Calculated properties

* a-SiO2 (4.1 OH nm⁻²) bearing O-Ru(cymene)(chd·H)* from O-H* + Ru(cymene)(chd) → O-Ru(cymene)(chd·H)*, reaction Ru(cymene)(chd·H)* + H2 → RuH(cymene)(chd·H)* + H* (with that H on an atom that held the fragment), 1.45 nm² cell: r2SCAN+rVV10 (remark: one patch of a glass that a learned potential made; the precursor's own reaction is doubtful; the slab has a lower form) Bader charge of the reacting O atom at the transition state -1.56 e, Bader charge of the reacting Ru atom at the transition state 0.83 e
* amorphous HfO2 with no terminating surface groups, reaction Ru(tmm)(CO)3 → Ru(tmm)(CO)2* + CO (Ru(tmm)(CO)3 = tricarbonyl(trimethylenemethane)ruthenium) at a full inhibitor layer of aniline (bound by aniline → C6H6N* + H*; 1.7 per nm²), less one molecule per cell,, 1.19 nm² cell: r2SCAN+rVV10 (remark: one patch of a glass that a learned potential made; the reference layer relaxed to a lower form) Bader charge of the reacting O atom at the transition state -1.31 e, Bader charge of the reacting Ru atom at the transition state 0.82 e, Bader charge of the reacting C atom at the transition state 1.16 e